Simulation summary

Within r2SCAN+SOC, Cl₁₈CsFeLaZr₆ (#163) is found to have a r2SCAN band gap with spin-orbit coupling of 1.86 eV. RaSr2P2 (P-3m1) was studied in r2SCAN+SOC, where its r2SCAN band gap with spin-orbit coupling equals 1.70 eV.